Simulation summary

Q: What does r²SCAN+U+rVV10 give for Mg8 Mn3 O11 (R-3m)?
A: The elastic shear modulus is 113 GPa and the elastic modulus (E) is 276 GPa.

Q: What does DFT (r2SCAN) give for C4 Nb5 Ti1 (C2/m)?
A: The elastic shear modulus is 115 GPa and the elastic modulus (E) is 296 GPa.